## MoSi2-type Ti2Zn
RPBE//rev-vdW-DF2 results
remark: not checked against measurements
enthalpy of formation at 298 K (harmonic approximation): -0.154 eV atom⁻¹

## amorphous In-Ga-Zn oxide (In:Ga:Zn = 1:3:6), O atom (of a hydroxyl; neighbours Ga at 1.86 Å (which has 4 O), Zn at 1.91 Å (4 O); H at 1.005 Å; 1.0 Å from the defect) at interstitial H (charge +1; as a hydroxyl; nearest metals Zn at 2.4 Å, Ga at 2.5 Å, Zn at 2.6 Å, Zn at 2.8 Å and Zn at 2.9 Å)
HSE06 on r2SCAN geometries results
remark: such values missed their lab check; a learned potential made the glass
¹⁷O QCC (C_Q): 5.94 MHz
quadrupole asymmetry parameter η: 0.70

## H–N bond scission of NH* to H* + N* over the Co/Si termination of CoSi2(110)
optB88-vdW//rev-vdW-DF2 results
remark: the same calculation in rev-vdW-DF2 missed its lab check
activation barrier relative to the adsorbed reactant: 1.67 eV

## amorphous Si3N4 surface with 4.3 NH2 nm⁻² and 4.3 NH nm⁻², reaction N-H* + Ru(acac)3 → N-Ru(acac)2* + Hacac (Ru(acac)3 = tris(acetylacetonato)ruthenium) at a full inhibitor layer of acetic acid (bound by AcOH + NH2* → C2H3O2* + NH3; 4.3 per nm²), supercell area of 1.16 nm²
HSE06-D3(BJ)//r2SCAN+rVV10 results
remark: not checked against measurements; from a constrained structure, not a true saddle; its edge-sharing tetrahedra may be unusually reactive; one patch of a glass that a learned potential made; the slab has a lower form
energy of the transition state with respect to the separated reactants: 3.24 eV
TS energy on the inhibited surface relative to that on the uninhibited surface, each at its best site: 2.90 eV

## amorphous Al2O3 bearing 7.2 OH groups per square nanometer, C atom (bonded to O and Ru; one of 2 alike) of intact adsorbed RuCpEt(CO)2, adsorption density 0.90 nm⁻²
PBEsol ΔSCF on r2SCAN+rVV10 geometries results
remark: its lab check passed, but had no case like this; one small patch, and a learned potential made the glass; the surface is metastable, as it has a lower form
C 1s XPS peak position on a binding-energy scale zeroed at the adsorbate-free surface's vacuum level and calibrated with one measured line: 292.54 eV

## loss of one H atom from adsorbed AlHCl2 to the W(110) surface, leaving AlCl2* and H*
rev-vdW-DF2 results
length of the breaking Al-H bond in the transition state: 2.23 angstrom
imaginary frequency of the transition state (magnitude, rigid slab): 545 1/cm
q_ads(TS), net Bader charge: -0.37 e
ZPE correction to the forward barrier: -0.06 eV

## the reaction HCOOH* + Cl* → HCOO* + HCl* on Rh(111)
RPBE//rev-vdW-DF2 results
remark: not checked against measurements
reaction energy relative to isolated adsorbed species, without coadsorbate interactions: 0.87 eV

## amorphous SiO2 slab bearing 4.1 OH per square nanometer of surface, band of the antisymmetric Si-O stretch of O bonded to two Si (mixed with the bend of OH bonded to Si; one mode per cell) at the reacting site before the step O-H* + O-SiMe2(NMe2)* → (O)2SiMe2* + HNMe2 (earlier: SiMe2(NMe2)2 binds at O-H and loses NMe2 as HNMe2), simulation cell of 1.5 nm²
r2SCAN+rVV10 results
remark: such values missed their lab check in r2SCAN+rVV10; one small patch, and a learned potential made the glass
ω_harm: 1061 1/cm

## Ga2O3 in C2/m, β-gallia-type structure, axes b < c < a, β = 104°, in shear on (001) along [010], other stresses relaxed
DFT-r2SCAN results
τ_true(γ = 14%): 1.41 GPa

## anatase-phase TiO2 with 4 Sc substituted for Ti and 2 O atoms removed in a cell of 8 formula units, lowest-energy configuration in the search, zero-stress geometry, symmetry C2/m
DD-PBE0 on r2SCAN+rVV10 geometries results
remark: not checked against measurements; the anatase cell is partly reconstructed
computed bandgap energy: 5.9 eV

## amorphous Ga-Zn oxide (Ga:Zn = 1:2), O atom (bonded to 2 Ga and 1 Zn; 2.88 Å from the defect) at interstitial H (charge -1; as a hydroxyl; nearest metals Zn at 2.4 Å, Ga at 2.5 Å, Zn at 2.5 Å, Zn at 2.5 Å and Ga at 3.0 Å)
HSE06 on r2SCAN geometries results
remark: such values missed their lab check; a learned potential made the glass; metals trap two of the electrons, and in HSE06 such forms are almost never as stable as charge +1
¹⁷O QCC (C_Q): 5.32 MHz

## substrate-free HfO2 film 8 cation layers thick, cut parallel to the (101) plane of the non-polar Pbcn crystal, indexed in a 4.9 × 5.7 × 5.2 Å basis, double-sided H2O adsorption, 3 per side per 41 Å² cell
r2SCAN+rVV10 results
remark: not checked against measurements
average bond length d_avg in cation layer 1 from the surface (mean of both sides of the slab): 2.072 angstrom
average bond length d_avg in cation layer 2 from the surface (mean of both sides of the slab): 2.078 angstrom
average bond length d_avg in cation layer 3 from the surface (mean of both sides of the slab): 2.081 angstrom
average bond length d_avg in cation layer 4 from the surface (mean of both sides of the slab): 2.081 angstrom